Q: What does GGA-PBEsol give for CoIrRuTa (space group Pmmm, no. 47)?
A: The wavenumber of the lowest-lying optical phonon at the Brillouin zone centre (negative if imaginary) is 124.7 cm⁻¹.